Calculated properties

* H-terminated Si(001)-(2×1) stepped surface whose SB step edges are not rebonded, reaction SiHSiH3(g) + H* → SiH2(SiH3)* (insertion in a surface bond) at a surface Si atom at a step's edge, 4.73 nm² cell: HSE06-D3(BJ)//r2SCAN+rVV10 (remark: not checked against measurements; a structure isn't fully relaxed) E(product) − E(separated reactants) -2.73 eV
* glassy Si2N2O, reaction Si-O + HCl → Si-Cl + H-O of one molecule with one Si-O bond, at one 1.64 Å bond picked as typical, with the attacked Si bonded to 1 O and 3 N, and the leaving O to 2 Si at an angle of 126° to the bond: r2SCAN on r2SCAN+rVV10 geometries (remark: the same calculation in r2SCAN+rVV10 missed its lab check on reaction energies; a learned potential made the glass; other bonds change too) ΔEr with respect to the isolated gas molecule and the empty glass host (exothermic if < 0) 1.53 eV